Computed values

## titanium mononitride
RPBE results
ω<sub>TO</sub>(Γ): 488 cm-1

## rock-salt RbI [Fm-3m]
HSEsol results
ω<sub>TO</sub>(Γ): 74.3 cm-1
experiment: zone-centre TO phonon 74.3 cm⁻¹ (single crystal, 298 K)

## calcia
r²SCAN+rVV10 results
ω<sub>TO</sub>(Γ): 292 cm-1
experiment: zone-centre TO phonon 8.8 THz, or 294 cm⁻¹ (rock salt, 293 K, inelastic neutron scattering)